Calculated properties

a mean-field microkinetic model on r2SCAN+rVV10//rev-vdW-DF2 (worse than guessing on published processes) gives thermal ALD of Ru on Ru(10-11) from Ru(acac)3, then O2 (doses: 10 Pa for 2 s then 100 Pa for 10 s, with 5 s purges, acac: acetylacetonate) (remark: this model missed its lab check; the precursor already loosens a ligand as it lands; the model has no sink for the precursor's carbon, so any that stays limits growth; saturation is unsure, as dense layers rebuild the surface; self-limited growth) a net GPC (Ru, 200 °C) of 0.82 atoms/nm², a net GPC (Ru, 300 °C) of 1.8 atoms/nm² and a net GPC (Ru, 400 °C) of 2.3 atoms/nm².